Computed values

## TiWN$_2$ (titanium tungsten nitride) (P$\bar{6}$m2)
GGA-PBEsol results
Debye temperature (elastic): 723.8 K

## SrSn3Te4 (Pm-3m)
GGA-PBEsol results
Debye temperature (elastic): 204.7 K

## IrCu2 (I4/mmm)
GGA-PBEsol results
Debye temperature (elastic): 340.5 K

## TaWAl$_6$ intermetallic (Cmmm)
GGA-PBEsol results
Debye temperature (elastic): 491.4 K

## rock salt CdTe (Fm$\bar{3}$m)
PET-OMAD-S (machine-learned potential) results
Debye temperature (elastic): 185.7 K
experiment: CdTe (F-43m): Debye temperature 162 K

## VTiC (vanadium titanium carbide) (R3m)
GGA-PBEsol results
Debye temperature (elastic): 441.6 K

## TaIr$_2$Al intermetallic (P4/mmm)
GGA-PBEsol results
Debye temperature (elastic): 395.6 K

## TiNbRu$_2$ intermetallic (P4/mmm)
GGA-PBEsol results
Debye temperature (elastic): 419.9 K